Simulation summary

PBEsol gives monoclinic AsCa₂Mg₂P₃Sr₂ [No. 8] (+2.25% shear deformation between [001] and [010]) (remark: without LO-TO splitting) a highest phonon wavenumber at q = 0 (without LO–TO splitting) of 346 cm^-1.
PBEsol gives orthorhombic LaScSe₃ [No. 62] (remark: without LO-TO splitting) a highest phonon wavenumber at q = 0 (without LO–TO splitting) of 271 cm^-1.
MACE-MPA-0 (machine-learned potential) predicts that cubic GeMnRhTi [No. 216] (+1.6% equibiaxial strain in (001)) (remark: without LO-TO splitting) has a highest phonon wavenumber at q = 0 (without LO–TO splitting) of 247 cm^-1.
HSE06+D3(BJ) gives 2H-tantalum(IV) selenide [No. 194] (-0.8% axial strain in the [11̄00] direction) (remark: without LO-TO splitting) a highest phonon wavenumber at q = 0 (without LO–TO splitting) of 287 cm^-1.